{"formula": "trigonal Hf3S5Se", "sg": "No. 156", "case": "V_Hf⁰ (site 2 of 3), 36-atom cell", "xc": "DFT-LDA", "remark": "doubtful: the moment doesn't fit the electron count, so bands are partly filled on this k-mesh", "net spin moment of the cell [μB]": 1.193, "largest spin moment on one atom [μB]": 0.116}